Simulation summary

interstitial O near the a-Al₂O₃/a-InGa₃Zn₂O₈ interface, 0.9 Å into the amorphous InGa3Zn2O8 from interface 2, bonded to 1 Al + 1 In + 1 O at charge +2, bonded to 1 Ga + 1 In + 1 Zn at charge -2
functional: HSE06
remark: one site in one model; the glass itself may hold the carrier; not converged with the cell's size; this method missed its lab check
thermodynamic charge-state transition energy (+2/0) measured from the valence band top of amorphous InGa₃Zn₂O₈: 0.79 eV
trap level (+2/0) below EC of a-InGa₃Zn₂O₈: 2.07 eV
thermodynamic charge-state transition energy (+2/0) measured from the valence band top of amorphous Al₂O₃: 0.41 eV
trap level (+2/0) below EC of a-Al₂O₃: 5.03 eV